Simulation summary

crystal, symmetry, theory, result
Ca3HfZr2Sb6, Cm, r2SCAN, mean separation ⟨d⟩ between zirconium and its 6 closest neighbors 2.950 Å; mean separation ⟨d⟩ between hafnium and its 6 closest neighbors 2.929 Å
TiZr2S2Se4, C2/m, r2SCAN+D3(BJ), mean separation ⟨d⟩ between zirconium and its 6 closest neighbors 2.615 Å
Zr2N2O, C2/m, HSE06, mean separation ⟨d⟩ between zirconium and its 6 closest neighbors 2.252 Å
ordered Hf2Zr0.5Ti0.5N2, P2/m, r2SCAN, mean separation ⟨d⟩ between zirconium and its 6 closest neighbors 2.263 Å; mean separation ⟨d⟩ between titanium and its 6 closest neighbors 2.209 Å